DFT results

## NF3⁺ + O + 2e⁻ channel in electron ionization of gaseous F3NO
r2SCAN-D4//ωB97X-D3(BJ) results
remark: not checked against measurements
thermochemical threshold at 0 K: 15.56 eV

## the reaction TiBr4(g) + 3 Al(CH3)3(g) → Al3Ti(s) + 5/2 C2H6(g) + 4 CH3Br(g)
ωB97M(2) with measured sublimation enthalpies and rev-vdW-DF2's formation energy of the solid results
remark: the same calculation in ωB97M-V missed its lab check
ΔH_rxn(298 K): 2.51 eV

## hydroxylated α-cristobalite SiO2(101) (single silanols, 4.9 OH/nm²), surface O atom (bonded to Si, and to Si of the adsorbate; 0.1 Å above the adsorbate-free surface's top heavy atom) beside the adsorbed product of the step O-SiH2(NEt2)* + NH3 → O-SiH2(NH2)* + HNEt2 (earlier: SiH2(NEt2)2 binds at O-H and loses NEt2 as HNEt2), coverage 0.61 × 10¹⁴ cm⁻²
r2SCAN on r2SCAN+rVV10 geometries results
remark: the product may have lower forms
Bader atomic charge q(O) in the electronic ground state: -1.63 e
Bader charge of O with the core hole (hole charge included): -0.91 e

## amorphous phase of In-Ga-Zn-O with 1:1:2 cation stoichiometry, O atom (bonded to 2 In and 1 Zn; 2.93 Å from the defect) at interstitial H (charge -1; as a hydroxyl; nearest metals Ga at 2.3 Å, Zn at 2.4 Å, Zn at 2.5 Å, Zn at 2.5 Å and In at 3.1 Å)
r²SCAN results
remark: not checked against measurements; a learned potential made the glass; it may ionize in a larger cell; metals trap two of the electrons, and in HSE06 such forms are almost never as stable as charge +1; without the cell's charged background, about 0.2 eV higher per unit of positive charge; with the core hole its sign may differ
initial-state O 1s binding energy relative to the average for oxygen in the defect-free film: -0.07 eV
initial-state contribution to the O 1s binding energy shift, referenced to the same atom with no defect present: -0.12 eV

## hydrogen-covered germanium (110) surface, reaction GeH4(g) + H* → GeH3* + H2(g) (exchange with a surface group; the molecule's Ge atom gives one of its own H atoms to the leaving group, and takes the surface's) at a surface Ge atom, surface supercell of 1.36 nm²
rev-vdW-DF2//r2SCAN+rVV10 results
remark: not checked against measurements; the saddle covers only part of the step
surface reaction barrier from the adsorbed reactant, E_act: 1.92 eV
transition-state energy relative to the separated reactants: 1.78 eV
reverse barrier from the adsorbed products: 2.23 eV
effective energy barrier including the desorption step (largest climb from any state to any later state): 1.92 eV

## polar orthorhombic (Pca21) ZrO2 with Ca on 3.12% of the cation sites and Nb on 6.25% of the cation sites, stress-free, one quasi-random Zr29Nb2CaO64 cell
DFT-LDA results
remark: not checked against measurements
VRH bulk modulus: 218 GPa
GH: 107 GPa

## one Mo atom on defect-free freestanding single-layer 1T-TiS2
HSE06+rVV10 on r2SCAN+rVV10 geometries results
remark: the same calculation in r2SCAN+rVV10 missed its lab check
E_ads at the most favorable site, referenced to the isolated atom, positive for binding: 4.38 eV
ETS (through-sheet penetration, free atom = 0): -2.54 eV

## amorphous HfO2 with 6.7 OH per 100 Å² of surface, methoxo(methyl)bis(methylcyclopentadienyl)hafnium adsorbed on a full inhibitor layer of bis(dimethylamino)dimethylsilane (bound by SiMe2(NMe2)2 + H* → SiC4H12N* + C2H7N; 1.7 per nm²), less one molecule per cell,, supercell area of 1.19 nm²
r2SCAN+rVV10 results
remark: not checked against measurements; one patch of a glass that a learned potential made
energy change on adsorption of the intact molecule (negative if bound): -1.40 eV

## HBr attack on a Hf(OH)3-OHf(OH)3 cluster representing HfO2 with Hf–O bond rupture in aqueous medium, microsolvated by 3 additional H2O, c(preassociated etchant) = 1 mol/L, entering ligand first adds to the metal center
r2SCAN-D4/SMD//B3LYP-D4 results
remark: this method missed its lab check; includes the metal's uptake of water; the metal may hold too few waters; forms with a further bridge, which can be much lower, were left out
Gibbs free energy of the reactant complex relative to the separated reactants at 25 °C: -99.7 kJ/mol
relative Gibbs energy of TS1 (Hf-Br formation, 25 °C, separated reactants taken as zero): -75.5 kJ/mol
relative Gibbs energy ΔG of the intermediate (bond uncleaved, incoming non-water group bound to the metal, 25 °C, separated reactants as zero): -116.4 kJ/mol
relative free energy of TS2 at 25 °C (Hf-O cleavage, separated reactants taken as zero): -66.3 kJ/mol
relative free energy of the product complex (PC) at 25 °C, with the sum of the isolated reactants set to zero: -82.8 kJ/mol

## zero-bias junction of w-ZnO(0001) with Ta-terminated TaN(111) on both sides, 8 cation planes thick, rock-salt TaN strained to fit the film, single domain, planes counted from the interface that the polarization points away from
r2SCAN+rVV10 results
remark: not checked against measurements; an interface reacted
mean cation Bader charge q_Bader in cation plane 7: 0.93 e
mean cation Bader charge q_Bader in cation plane 8: 0.27 e

## MgCl2(10-14), reaction Mg* + Cl* + H(Me2amd)(g) → Mg(Me2amd)* + HCl(g) (Me2amd = N,N'-dimethylacetamidinate) at a top Mg atom (originally bonded to 5 Cl), 1.56 nm² cell
RPBE//r2SCAN+rVV10 results
remark: not checked against measurements
reaction energy for uptake of the ligand: 0.89 eV

## cuprite Cu2O, K_{Cu}
r²SCAN results
QTAIM charge of the K atom with the defect in the 0 charge state: 0.78 e